Calculated properties

r²SCAN+rVV10 with HSE06 band edges predicts that Fd3̄m ZnAl₂O₄ (110) contacted by P6/mmm YB₂ (112̄0) (remark: this method failed a lab check: a barrier's change between two metals on one substrate) has an electron barrier of 1.60 eV and a hole barrier of 4.43 eV.

r²SCAN+rVV10 with HSE06 band edges gives P4/nmm Ba₂OTe (001) contacted by P6₃/mmc Zr (0001), lattice match 2 (remark: this method failed a lab check: a barrier's change between two metals on one substrate) an electron barrier of -0.0796 eV and a hole barrier of 2.50 eV.

r²SCAN+rVV10 with HSE06 band edges predicts that Pm-3m LaPd3(100) on P3121 Te(10-10) (remark: this method failed a lab check: a barrier's change between two metals on one substrate) has an electron barrier of 0.379 eV and a hole barrier of 0.0326 eV.

r²SCAN with HSE06 band edges gives VSi2 on Cd2SeTe(110) (remark: this method failed a lab check: a barrier's change between two contacts on one III–V crystal; this method failed a lab check: a barrier's change between two nitrides or other such compounds on Si or Ge) an electron barrier of -0.0342 eV and a hole barrier of 1.13 eV.

r²SCAN+rVV10 with HSE06 band edges predicts that P6₃/mmc Li₃As (0001) contacted by Fm3̄m Cu (111) (remark: this method failed a lab check: a barrier's change between two metals on one substrate) has an electron barrier of -0.00996 eV and a hole barrier of 1.09 eV.

r²SCAN+rVV10 with HSE06 band edges predicts that I4̄2d SiO₂ (100) contacted by C2/m NbSb₂ (201̄) (remark: this method failed a lab check: a barrier's change between two metals on one substrate) has an electron barrier of 3.50 eV and a hole barrier of 4.33 eV.

r²SCAN+rVV10 with HSE06 band edges predicts that P3₁21 Te (101̄0) contacted by Fm3̄m TaN (100) (remark: this method failed a lab check: a barrier's change between two metals on one substrate) has an electron barrier of 0.367 eV and a hole barrier of 0.0452 eV.

r²SCAN+rVV10 with HSE06 band edges predicts that Pnnm RuP₂ (010) contacted by Pm3̄m FeCo (110) (remark: this method failed a lab check: a barrier's change between two metals on one substrate) has an electron barrier of 0.00139 eV and a hole barrier of 1.04 eV.

r²SCAN+rVV10 with HSE06 band edges predicts that Cc Cu₂SiSe₃ (010) contacted by Pnnm NiSb₂ (010) (remark: this method failed a lab check: a barrier's change between two metals on one substrate) has an electron barrier of 0.773 eV and a hole barrier of 0.640 eV.

r²SCAN+rVV10 with HSE06 band edges gives I4₁/a CaZnF₄ (001) contacted by Im3̄m Ta (100) (remark: this method failed a lab check: a barrier's change between two metals on one substrate) an electron barrier of 1.23 eV and a hole barrier of 6.60 eV.

r²SCAN+rVV10 with HSE06 band edges predicts that R3̄m Sr₃V₂O₈ (0001) contacted by Fm3̄m Pt (111) (remark: this method failed a lab check: a barrier's change between two metals on one substrate) has an electron barrier of 2.46 eV and a hole barrier of 2.77 eV.

r²SCAN with HSE06 band edges gives the InGaAs₂ (110)–TiSi₂ interface (remark: this method failed a lab check: a barrier's change between two contacts on one III–V crystal; this method failed a lab check: a barrier's change between two nitrides or other such compounds on Si or Ge) an electron barrier of -0.141 eV and a hole barrier of 0.660 eV.

r²SCAN+rVV10 with HSE06 band edges predicts that baddeleyite-type HfO₂ (111) covered by CoAl (110) has an electron barrier of 1.74 eV.

r²SCAN+rVV10 with HSE06 band edges predicts that NaF (110) covered by Al (111) has an electron barrier of 1.78 eV.

r²SCAN with hybrid band edges gives an a-Zr₀.₆Si₀.₄O₁.₇₁N₀.₁₉ gate dielectric on GaN (remark: a learned potential made the glass; this method failed a lab check: barrier for electrons) an electron barrier of 1.89 eV.

r²SCAN+rVV10 with HSE06 band edges predicts that P4/mbm V3B2(100) on I-42d ZnSnAs2(100) (remark: this method failed a lab check: a barrier's change between two metals on one substrate) has an electron barrier of 0.114 eV and a hole barrier of 0.529 eV.